Computed values

Formula; Space group; System; Functional; Remark; Result
intermetallic Y8FeGa2; C2/m, #12; (110) facet, film thickness 9.5 Å; r2SCAN+rVV10; -; work function 3.20 eV
La2Rh2Pd; P4/mbm; (100) surface, 3.7 Å film; r2SCAN+SOC; -; density of states N(E) averaged over approximately E_F ± 0.2 eV 0.509 states/eV per atom
scandium telluride (Sc2Te3); P-1, #2; neutral v_Te (site 1 of 6), Sc-rich case, periodic cell with 40 atoms; DFT (PBEsol); doubtful; ΔE_f 1.07 eV
Mo4InGeC2; P-6m2; (11-20) surface, 7.8 Å film; HISS; doubtful: it includes the strain energy of another functional's geometry; surface formation energy 2.24 J/m2